YIn5N6 (space group P2/m, no. 10) was studied in PBEsol, where its mean distance d_avg of the 6 nearest atoms from the In site equals 2.338 Å.
Within PBE+D3(BJ), InTaSe4 (space group P2/m, no. 10) is found to have a mean distance d_avg of the 6 nearest atoms from the In site of 2.753 Å.
Within PBE, In3SbSeTe5 (space group Cm, no. 8) is found to have a mean distance d_avg of the 6 nearest atoms from the In site of 3.025 Å.
Within PBEsol, YSc2InN4 (space group P2/m, no. 10) is found to have a mean distance d_avg of the 6 nearest atoms from the In site of 2.364 Å.
Within PBEsol, InScN2 (space group C2/m, no. 12) is found to have a mean distance d_avg of the 6 nearest atoms from the In site of 2.308 Å.
In3AlN4 (space group C2/m) was studied in r²SCAN, where its mean distance d_avg of the 6 nearest atoms from the In site equals 2.306 Å.
In (indium) (space group C2/m, no. 12) was studied in PBE, where its mean distance d_avg of the 6 nearest atoms from the In site equals 3.276 Å.
Sc3InN4 (space group C2/m, no. 12) was studied in r²SCAN, where its mean distance d_avg of the 6 nearest atoms from the In site equals 2.323 Å.
Within r²SCAN, cryolite-type sodium hexafluoroindate is found to have a mean distance d_avg of the 6 nearest atoms from the In site of 2.085 Å.
In2AsSb (space group Cm, no. 8) was studied in PBEsol, where its mean distance d_avg of the 6 nearest atoms from the In site equals 3.014 Å.
Within PBE, Ge2In2STe4 (space group Cm, no. 8) is found to have a mean distance d_avg of the 6 nearest atoms from the In site of 2.982 Å.
Ga3InO6 (space group Cm, no. 8) was studied in PBEsol, where its mean distance d_avg of the 6 nearest atoms from the In site equals 2.153 Å.